First-principles data

r2SCAN+U gives the (0001) surface plane of ilmenite-type MnSnO3 (Mn termination above 3 O) a γ_surf of 0.75 J/m^2.

r2SCAN+rVV10 gives the (001) surface plane of tetragonal GaAlSb2 in No. 115 (half a layer of Ga termination above Sb) a γ_surf of 0.84 J/m^2.

r2SCAN+rVV10 gives the (001) surface plane of monoclinic Ba5SiO4Br6 in No. 15 (half a layer of Br termination above Ba) a γ_surf of 0.52 J/m^2.

r2SCAN meta-GGA gives the (001) surface plane of orthorhombic YAl in No. 63 (YAl termination above YAl) a γ_surf of 1.34 J/m^2.